DFT results

[r²SCAN+rVV10] Cs3Eu2Cl9 (P-3m1): net spin moment = 0.86 μ_B/atom
[r2SCAN meta-GGA] Hf6FeTe2 (P-62m, hexagonal): net spin moment = 0.07 μ_B/atom
[r²SCAN+U+rVV10] C10H22MnN4O16P4 (P-1, triclinic): net spin moment = 0.09 μ_B/atom
[r²SCAN+rVV10] NaGeVS3 (P2_1/m, monoclinic): net spin moment = 0.33 μ_B/atom